Simulation summary

1. Sb2 Te3 (space group R-3m, #166), tetradymite structure, uniaxial tensile stress along [2-1-10]: r2SCAN+rVV10 distance between the Sb-Te neighbours that the load stretches most (at 0% tensile strain) 3.172 Å, distance between the Sb-Te neighbours that the load stretches most (at 1% tensile strain) 3.176 Å, distance between the Sb-Te neighbours that the load stretches most (at 2.5% tensile strain) 3.182 Å, distance between the Sb-Te neighbours that the load stretches most (at 5% tensile strain) 3.196 Å